Computed values

reaction TiCpCl3* + H* → TiCpCl2* + HCl* on Si-terminated C54-TiSi2(111) precovered with 13.9 H per nm², 1.36 nm² cell
functional: rev-vdW-DF2
remark: the surface itself rearranges; may include a further rebuilding of the surface
stretched Ti-Cl bond length in the TS geometry (bond breaking): 3.35 angstrom
transition-state Cl–H distance for the bond being formed: 1.35 angstrom
absolute value of the transition-state imaginary frequency, frozen slab: 32 cm^-1
net charge on the adsorbate at the saddle point (Bader partitioning): 0.21 e
ZPE correction to the forward barrier: -0.05 eV